Calculated properties

Compound  Space group  Functional  Remark  Harmonic average of the effective mass of holes over crystal directions [m_e]
Ag5Cl3I2  Immm  GFN1-xTB (tight binding)  doubtful  0.739